{"formula": "glassy In-doped ZnO (20 cation % In)", "xc": "r²SCAN with HSE06's shift", "remark": "a learned potential made the glass", "refractive index at 633 nm": 2.147}
{"formula": "amorphous La50Hf36Bi14 oxide", "xc": "DFT (r2SCAN)", "remark": "a learned potential made the glass", "static dielectric constant": 23.2}
{"formula": "glassy Se-Sb-Ge-Ag (21 at.% Sb, 13 at.% Ge and 10 at.% Ag, balance Se)", "xc": "r²SCAN with HSE06's shift", "remark": "a learned potential made the glass; this method failed a lab check: Tauc gap, between like materials", "computed Tauc gap [eV]": 1.31}
{"formula": "glassy aluminum zirconium silicon boron oxide (Zr/(Al+Zr+Si+B) = 0.25, Si/(Al+Zr+Si+B) = 0.24, B/(Al+Zr+Si+B) = 0.14)", "xc": "r²SCAN with HSE06's shift", "remark": "a learned potential made the glass", "computed Tauc gap [eV]": 5.57, "refractive index at 633 nm": 1.718}
{"formula": "glassy Sb-S-Te (40 at.% S and 19 at.% Te, balance Sb)", "xc": "r²SCAN+rVV10", "remark": "a learned potential made the glass", "density [g/cm³]": 4.790, "Young's modulus [GPa]": 20.2, "mean coordination": 2.54, "mean bond length [Å]": 2.638, "formation energy [eV/atom]": -0.136}
{"formula": "glassy Te-Se-S-As (43 at.% Se, 7 at.% S and 5 at.% As, balance Te)", "xc": "r²SCAN+rVV10", "remark": "a learned potential made the glass", "density [g/cm³]": 4.991, "Young's modulus [GPa]": 16.9, "mean coordination": 2.21, "mean bond length [Å]": 2.589, "formation energy [eV/atom]": 0.0980}
{"formula": "glassy Se-Te-As (32 at.% Te and 5 at.% As, balance Se)", "xc": "r²SCAN with HSE06's shift", "remark": "a learned potential made the glass", "refractive index at 1550 nm": 3.862}
{"formula": "glassy silicon aluminum boron germanium oxide (Al/(Si+Al+B+Ge) = 0.26, B/(Si+Al+B+Ge) = 0.18, Ge/(Si+Al+B+Ge) = 0.17)", "xc": "DFT (r2SCAN)", "remark": "a learned potential made the glass", "static dielectric constant": 4.71}
{"formula": "glassy Sb-Te-Se-S (31 at.% Te, 23 at.% Se and 5 at.% S, balance Sb)", "xc": "r²SCAN with HSE06's shift", "remark": "a learned potential made the glass", "refractive index at 1550 nm": 4.035}
{"formula": "glassy silicon potassium phosphorus boron oxide (K/(Si+K+P+B) = 0.3, P/(Si+K+P+B) = 0.1, B/(Si+K+P+B) = 0.08)", "xc": "r²SCAN with HSE06's shift", "remark": "a learned potential made the glass", "computed Tauc gap [eV]": 6.55, "refractive index at 633 nm": 1.483}
{"formula": "glassy S-Te-Ge-As (29 at.% Te, 24 at.% Ge and 15 at.% As, balance S)", "xc": "r²SCAN+rVV10", "remark": "a learned potential made the glass", "density [g/cm³]": 4.226, "Young's modulus [GPa]": 21.0, "mean coordination": 2.62, "mean bond length [Å]": 2.440, "formation energy [eV/atom]": -0.0826}
{"formula": "glassy Ge-Te-Se-Si (27 at.% Te, 24 at.% Se and 20 at.% Si, balance Ge)", "xc": "r²SCAN with HSE06's shift", "remark": "a learned potential made the glass; this method failed a lab check: Tauc gap, between like materials", "computed Tauc gap [eV]": 0.954}
{"formula": "glassy titanium lead oxide (Ti0.88Pb0.12O1.88)", "xc": "r²SCAN with HSE06's shift", "remark": "a learned potential made the glass", "computed Tauc gap [eV]": 3.87, "refractive index at 633 nm": 2.399}
{"formula": "amorphous As27Ge5Se68", "xc": "DFT (r2SCAN)", "remark": "a learned potential made the glass", "static dielectric constant": 9.18}
{"formula": "glassy boron aluminum zinc oxide (Al/(B+Al+Zn) = 0.35, Zn/(B+Al+Zn) = 0.06)", "xc": "r²SCAN with HSE06's shift", "remark": "a learned potential made the glass", "computed Tauc gap [eV]": 6.54, "refractive index at 633 nm": 1.577}
{"formula": "glassy silicon boron phosphorus oxide (B/(Si+B+P) = 0.21, P/(Si+B+P) = 0.1)", "xc": "DFT (r2SCAN)", "remark": "a learned potential made the glass", "static dielectric constant": 3.87}
{"formula": "glassy lanthanum titanium silicon oxide (Ti/(La+Ti+Si) = 0.35, Si/(La+Ti+Si) = 0.05)", "xc": "r²SCAN with HSE06's shift", "remark": "a learned potential made the glass", "computed Tauc gap [eV]": 4.58, "refractive index at 633 nm": 2.114}
{"formula": "glassy Ge-Se-Sb (36 at.% Se and 15 at.% Sb, balance Ge)", "xc": "r²SCAN+rVV10", "remark": "a learned potential made the glass", "density [g/cm³]": 5.093, "Young's modulus [GPa]": 38.0, "mean coordination": 3.17, "mean bond length [Å]": 2.529, "formation energy [eV/atom]": -0.0340}
{"formula": "glassy Te-Se-Ge-Si (19 at.% Se, 18 at.% Ge and 6 at.% Si, balance Te)", "xc": "r²SCAN+D3", "remark": "a learned potential made the glass", "formation energy [eV/atom]": -0.0210}
{"formula": "glassy niobium lanthanum hafnium oxide (La/(Nb+La+Hf) = 0.27, Hf/(Nb+La+Hf) = 0.23)", "xc": "r²SCAN with HSE06's shift", "remark": "a learned potential made the glass", "computed Tauc gap [eV]": 4.52, "refractive index at 633 nm": 2.092}
{"formula": "amorphous As26Ge20Te49Se5", "xc": "DFT (r2SCAN)", "remark": "a learned potential made the glass", "static dielectric constant": 17.4}
{"formula": "glassy SiON (39.6 at.% Si, 23 at.% O and 37.5 at.% N)", "xc": "r²SCAN with HSE06's shift", "remark": "a learned potential made the glass", "computed Tauc gap [eV]": 5.15, "refractive index at 633 nm": 1.862}
{"formula": "glassy zinc gallium oxide (Ga/(Zn+Ga) = 0.4)", "xc": "r²SCAN with HSE06's shift", "remark": "a learned potential made the glass", "refractive index at 633 nm": 1.962}
{"formula": "glassy HfLuON (27.5 at.% Hf, 12.9 at.% Lu, 29.8 at.% O and 29.8 at.% N)", "xc": "r²SCAN+rVV10", "remark": "a learned potential made the glass", "density [g/cm³]": 9.755, "Young's modulus [GPa]": 144, "mean coordination of the cations": 5.63, "mean bond length [Å]": 2.172, "formation energy [eV/atom]": -2.69}
{"formula": "glassy zinc germanium tin oxide (Ge/(Zn+Ge+Sn) = 0.3, Sn/(Zn+Ge+Sn) = 0.09)", "xc": "DFT (r2SCAN)", "remark": "a learned potential made the glass", "static dielectric constant": 11.3}
{"formula": "glassy Si0.457N0.543:H (30 at.% H, 2.581 g/cc)", "xc": "DFT (r2SCAN)", "remark": "a learned potential made the glass", "static dielectric constant": 7.34}
{"formula": "glassy HfMgAlON (21.8 at.% Hf, 11.3 at.% Mg, 10.5 at.% Al, 28.2 at.% O and 28.2 at.% N)", "xc": "r²SCAN+rVV10", "remark": "a learned potential made the glass", "density [g/cm³]": 7.081, "Young's modulus [GPa]": 157, "mean coordination of the cations": 5.08, "mean bond length [Å]": 2.066, "formation energy [eV/atom]": -2.40}
{"formula": "a-Ni-B-W (35 at.% B and 15 at.% W, balance Ni)", "xc": "DFT (r2SCAN)", "remark": "a learned potential made the glass", "density [g/cm³]": 10.35, "mean bond length [Å]": 2.371, "formation energy [eV/atom]": -0.0853}
{"formula": "glassy lanthanum strontium zirconium oxide (Sr/(La+Sr+Zr) = 0.32, Zr/(La+Sr+Zr) = 0.18)", "xc": "DFT (r2SCAN)", "remark": "a learned potential made the glass", "static dielectric constant": 23.2}
{"formula": "glassy Ge-S-Te (36 at.% S and 17 at.% Te, balance Ge)", "xc": "r²SCAN+rVV10", "remark": "a learned potential made the glass", "density [g/cm³]": 4.261, "Young's modulus [GPa]": 30.0, "mean coordination": 2.94, "mean bond length [Å]": 2.462, "formation energy [eV/atom]": -0.105}
{"formula": "glassy silicon aluminum potassium oxide (Al/(Si+Al+K) = 0.3, K/(Si+Al+K) = 0.13)", "xc": "r²SCAN+rVV10", "remark": "a learned potential made the glass", "density [g/cm³]": 2.339, "Young's modulus [GPa]": 67.3, "mean coordination of the cations": 4.55, "mean bond length [Å]": 1.967, "formation energy [eV/atom]": -3.00}
{"formula": "glassy AsSeS (atomic ratio As:Se:S = 10:60:30)", "xc": "r²SCAN with HSE06's shift", "remark": "a learned potential made the glass", "refractive index at 1550 nm": 2.501}